Simulation summary

r2SCAN+rVV10 run on PbBi4S7 (Cm) finished: atomic volume = 25.9 A^3/atom
r²SCAN run on orthorhombic AlCeRu(001) surface (Pnma) finished: work function φ = 3.14 eV
r2SCAN+rVV10 run on tetragonal Bi₁₀Ca₁₁ (I4/mmm) finished: magnetic moment per atom = 0.00 Bohr magnetons per atom
r2SCAN+D4 run on trigonal LiTe₆Zr₃ (P3̄m1) finished: ρ = 6.03 g/cm^3, signed distance to the hull of all other phases (positive above) = 13 meV/atom, density of states at the Fermi level = 0.34 per eV per atom
r2SCAN0 run on triclinic O₂₄Sr₈WZr₇ (P1̄) finished: atomic volume = 13.6 A^3/atom
r²SCAN run on Ta3C2 (P-3m1), (01-17) surface finished: work function φ = 4.00 eV
r2SCAN+U+rVV10 run on trigonal F₂NiO₆S₂ (P3̄) (remark: the magnetic order is undecided) finished: site magnetic moment (max.) = 1.75 μ_B, magnetization = 0.17 T, energy of the lowest non-ferromagnetic order relative to the ferromagnetic state = 0.0 meV per magnetic atom
r²SCAN run on LiRu8Si16 (C2/m), no spin finished: ρ = 6.13 g/cm^3, crystal binding energy relative to isolated atoms = 5.53 eV/atom, density of states at the Fermi level = 0.362 per eV per atom
r²SCAN run on cubic GeIrV₆ (Pm3̄) finished: atomic volume = 13.4 A^3/atom
r²SCAN run on cubic ordered Hf₀.₂₅Ti₀.₇₅N (Pm3̄m) finished: ρ = 7.76 g/cm^3, signed distance to the hull of all other phases (positive above) = 38 meV/atom, crystal binding energy relative to isolated atoms = 6.86 eV/atom, density of states at the Fermi level = 0.41 per eV per atom
r²SCAN run on Pd6Al5 (P-1), no spin finished: ρ = 7.83 g/cm^3, crystal binding energy relative to isolated atoms = 4.66 eV/atom, density of states at the Fermi level = 0.342 per eV per atom
r2SCAN+rVV10 run on triclinic ordered SrZr₀.₇₅Ti₀.₂₅O₃ (P1̄) (remark: or more) finished: m*_e along the heaviest axis = 50 m₀
HSEsol run on tetragonal Al₁₆MgPb₇Te₃₂ (I422) finished: atomic volume = 30.7 A^3/atom
r²SCAN run on rhombohedral CMg₂Sc₂ (R3̄m) (remark: the magnetic order is undecided) finished: site magnetic moment (max.) = 0.10 μ_B, magnetization = 0.07 T, absolute spin polarisation at the Fermi level = 5 %
HSE06 run on triclinic Fe₂(C₂H₁₀N₂)(SO₄)₂F₂·2H₂O (P1̄) finished: computed smallest direct gap = 4.40 eV
the study of adsorption in HSE06+D4 (starting from r2SCAN's structures) run on vasilite (Pd₁₆S₇), (111) surface plane finished: ΔE_H* (HSE06+D4) = -0.66 eV
r2SCAN+rVV10 run on triclinic Pr₁₂Se₂₈Si₅ (P1) finished: formation energy = -1.66 eV/atom
DD-RSH-CAM with spin-orbit coupling run on trigonal K₄O₁₂Zr₅ (P3̄m1) finished: computed lowest direct band-to-band transition energy minus band gap in DD-RSH-CAM = 0.00 eV
r²SCAN run on Mn2Ge (P63/mmc) finished: ρ = 6.83 g/cm^3, signed distance to the hull of all other phases (positive above) = 41 meV/atom, crystal binding energy relative to isolated atoms = 3.59 eV/atom, density of states at the Fermi level = 0.52 per eV per atom
DD-RSH-CAM with spin-orbit coupling run on monoclinic As₂Se₂Te (P2₁/c) finished: computed lowest direct band-to-band transition energy minus band gap in DD-RSH-CAM = 0.13 eV
r2SCAN, against HSE06's band edges run on K2NiF4-type Ca₂O₄Si, sodium in an interstitial position finished: donor level below the CBM = 0.32 eV, distance of the deepest charge transition level from the closer band edge = 0.32 eV
r²SCAN run on monoclinic LiMn₃O₆(101) surface (Cm) (remark: may be polar) finished: surface energy per unit area = 0.94 J/m^2
r²SCAN run on triclinic O₂₈Si₈TaY₇ (P1) finished: B_0 = 144 GPa
r²SCAN run on SrAuP (P63/mmc), (11-23) surface finished: surface energy per unit area = 0.81 J/m^2